[r2SCAN] InGaZnO₄ (amorphous, quench rate = 270 K/ps), O atom (bonded to 1 In and 3 Zn; 3.37 Å from the defect) at interstitial H (charge -1; as H on metal; nearest metals Zn at 1.7 Å, In at 1.8 Å, Ga at 2.5 Å, Zn at 3.3 Å and Zn at 3.3 Å) (remark: such values missed their lab check; a learned potential made the glass; usually not the lowest form at this charge): ¹⁷O quadrupolar coupling constant C_Q = 2.46 MHz, electric field gradient asymmetry parameter = 0.81